Simulation summary

RPBE-D3//r²SCAN+rVV10 predicts that OH on F-terminated monoclinic HfO<sub>2</sub>(-111), 18.3 F per nm² (adsorbed as the whole molecule, 0.76 per square nanometre) (remark: not checked against measurements; the surface is metastable, as it has a lower form; a bond of the surface opens) has an adsorption energy (negative if bound) of -1.17 eV.
RPBE gives methanol adsorbed on clean Ni(111) (adsorbed as the whole molecule, 1.20 per square nanometre) (remark: the same calculation in r2SCAN+rVV10 missed its lab check) an adsorption energy (negative if bound) of -0.07 eV.
rev-vdW-DF2//r²SCAN+rVV10 predicts that (3-dimethylaminopropyl)dimethylindium adsorbed on bare bixbyite In2O3(111) (adsorbed as the whole molecule, 0.56 per square nanometre) (remark: not checked against measurements; partly dissociated, with a bond stretched by over 18%; electrons probably enter the slab's conduction band, so it's sensitive to the cell and method; a lower structure may have been missed) has an adsorption energy (negative if bound) of -2.81 eV.
rev-vdW-DF2//r²SCAN+rVV10 gives CH3F adsorbed on Si(100)-(2×1), with one OH and one H on each dimer, and every OH on the same side of the row (coverage 0.85 per nm², intact) (remark: not checked against measurements) an adsorption energy (negative if bound) of -0.31 eV.
rev-vdW-DF2//r²SCAN+rVV10 predicts that freestanding monolayer h-BN with adsorbed O<sub>2</sub> (adsorbed as the whole molecule, 0.74 per square nanometre) (remark: not checked against measurements) has an adsorption energy (negative if bound) of -0.10 eV.
r²SCAN+rVV10//rev-vdW-DF2 gives Si2H6 adsorbed on Mo(110) precovered with 3.6 Br per nm² (1.12 nm² cell) (remark: the same calculation in rev-vdW-DF2 missed its lab check on clean surfaces; it may split as it lands) an adsorption energy (negative if bound) of -2.19 eV.
vdW-DF2 gives Ru(EtCp)2 adsorbed on Co(0001), with a full layer of H in fcc hollows (coverage 1.19 per nm², intact) (remark: not checked against measurements; a dense layer's value rather than a lone molecule's) an adsorption energy (negative if bound) of -0.92 eV.
r²SCAN+rVV10 predicts that Co(CO)<sub>3</sub>(NO)/α-cristobalite SiO<sub>2</sub>(101), surface groups: 2.4 OSiMe3 nm⁻² + 2.4 OH nm⁻² (adsorbed as the whole molecule, 0.61 per square nanometre) (remark: not checked against measurements; one of several forms of this termination) has an adsorption energy (negative if bound) of -0.53 eV.